We ran rev-vdW-DF2 on the band of the rock of CH2 bonded to C and N (mixed with the rock of CH3 bonded to C; 4 modes per cell) at the reacting site after the step Hf(NEtMe)4 → Hf(NEtMe)3* + NEtMe* on clean (100) face of silicon with p(2×2)-ordered buckled dimers (1.2 nm² cell) (remark: not checked against measurements; the product may have lower forms) and found that its per-cell infrared absorption intensity for light polarized normal to the surface is 2.0 km/mol.

When the band of the bend of OH bonded to Al and Hf (mixed with the Al-C stretch of CH2 bonded to Al and C; the lower in wavenumber of 2 such; one mode per cell) at the reacting site after the step O-H* + AlEt3 → O-AlEt2* + C2H6 on hydroxylated monoclinic HfO2(-111) with terminal and bridging OH densities of 2.3 and 2.3 nm⁻² respectively (1.3 nm² cell) is calculated with DFT (PBEsol) (remark: not checked against measurements; the product may have lower forms), the per-cell infrared absorption intensity for light polarized normal to the surface is 0.3 km/mol.

When the band of the scissor of NH2 bonded to Hf (2 modes per cell) at the reacting site after the step N-Hf(NH2)(NEtMe)2* + NH3 → N-Hf(NH2)2(NEtMe)* + HNEtMe (earlier: Hf(NEtMe)4 binds at N-H and loses NEtMe as HNEtMe, then NH3 replaces the grafted group's NEtMe with NH2, releasing HNEtMe) on β-Si3N4(0001) (NH2: 6.0 nm⁻², NH: 6.0 nm⁻²) (1.5 nm² cell) is calculated with rev-vdW-DF2 (remark: not checked against measurements; the product may have lower forms), the per-cell infrared absorption intensity for light polarized normal to the surface is 23 km/mol.

When the band of the Si-O stretch of OH bonded to Si (mixed with the motion of the slab's own bonds; one mode per cell) at the reacting site after the step O-H* + O-Hf(NEtMe)3* → (O)2Hf(NEtMe)2* + HNEtMe (earlier: Hf(NEtMe)4 binds at O-H and loses NEtMe as HNEtMe) on a-SiO2 with 4.1 surface OH sites per nm² (1.5 nm² cell) is calculated with rev-vdW-DF2 (remark: not checked against measurements; one small patch, and a learned potential made the glass; the product may have lower forms; less sure, as it couples to atoms that were held), the per-cell infrared absorption intensity for light polarized normal to the surface is 8.8 km/mol.

We ran rev-vdW-DF2 on the band of the Ti-Cl stretch of Cl bonded to Mo and Ti (one mode per cell) at the reacting site after the step TiCl3* → TiCl2* + Cl* (earlier: TiCl4 dissociates at its bond to Cl) on adsorbate-free Mo(110) (1.1 nm² cell) (remark: not checked against measurements; the product may have lower forms) and found that its per-cell infrared absorption intensity for light polarized normal to the surface is 1.7 km/mol.

When the band of the antisymmetric deformation of CH3 bonded to C (4 modes per cell) at the reacting site before the step ZnEt* → Zn* + Et* (earlier: ZnEt2 dissociates at its bond to Et) on adsorbate-free Ir(111) (1.0 nm² cell) is calculated with DFT (PBEsol) (remark: not checked against measurements), the per-cell infrared absorption intensity for light polarized normal to the surface is 1.5 km/mol.

We ran rev-vdW-DF2 on the band of the bend of CH bonded to two C and Ru (mixed with the bend of CH bonded to two C; the 2nd highest in wavenumber of 6 such; one mode per cell) at the reacting site after the step RuCp2 → Ru(C5H5)* + C5H5* on adsorbate-free Al(111) (1.1 nm² cell) (remark: not checked against measurements; the product may have lower forms) and found that its per-cell infrared absorption intensity for light polarized normal to the surface is 0.0 km/mol.

When the band of the antisymmetric Ru-C stretch of CH2 bonded to three Ru (mixed with the twist of CH2 bonded to three Ru; the higher in wavenumber of 2 such; one mode per cell) at the reacting site after the step Me* → CH2* + H* (earlier: Me is adsorbed alone) on adsorbate-free Ru(0001) (1.0 nm² cell) is calculated with DFT (PBEsol) (remark: not checked against measurements; the product may have lower forms), the per-cell infrared absorption intensity for light polarized normal to the surface is 0.0 km/mol.

We ran r2SCAN+rVV10 on the band of the rock of CH3 bonded to Si (mixed with the antisymmetric Si-C stretch of CH3 bonded to Si; bend of OH bonded to two Zr; the 3rd highest in wavenumber of 3 such; 2 modes per cell) at the reacting site after the step O-H* + SiMe3(NMe2) → O-SiMe3* + HNMe2 on ZrO2(001) (monoclinic, hydroxylated, 7.5 bridging OH/nm²) (1.1 nm² cell) (remark: not checked against measurements; the product may have lower forms) and found that its per-cell infrared absorption intensity for light polarized normal to the surface is 7.7 km/mol.

We ran rev-vdW-DF2 on the band of the rock of CH3 bonded to Si (mixed with the antisymmetric Si-C stretch of CH3 bonded to Si; the 2nd highest in wavenumber of 3 such; 2 modes per cell) at the reacting site after the step O-H* + SiMe3(NMe2) → O-SiMe3* + HNMe2 on hydroxylated bixbyite-phase Y2O3(111) with 3.1 × 10¹⁴ bridging OH per cm² (1.9 nm² cell) (remark: not checked against measurements; the product may have lower forms) and found that its per-cell infrared absorption intensity for light polarized normal to the surface is 6.1 km/mol.

We ran rev-vdW-DF2 on the band of the bend of OH bonded to Al (mixed with the Al-O stretch of O bonded to two Al and Hf; one mode per cell) at the reacting site after the step O-H* + HfCl4 → O-HfCl3* + HCl on a-Al2O3 with 7.2 surface OH sites per nm² (1.1 nm² cell) (remark: not checked against measurements; one small patch, and a learned potential made the glass; other bonds also changed, which the equation doesn't show; the product may have lower forms) and found that its per-cell infrared absorption intensity for light polarized normal to the surface is 94 km/mol.

We ran DFT (PBEsol) on the band of the bend of OH bonded to Hf and In (the higher in wavenumber of 2 such; one mode per cell) at the reacting site after the step O-HfCl3* + H2O → O-HfCl2(OH)* + HCl (earlier: HfCl4 binds at O-H and loses Cl as HCl) on a-InGaZnO4 with 6.9 surface OH sites per nm² (1.2 nm² cell) (remark: not checked against measurements; one small patch, and a learned potential made the glass; other bonds also changed, which the equation doesn't show; the product may have lower forms; rough, from few k-points) and found that its in-plane infrared intensity Ix + Iy per cell is 210 km/mol.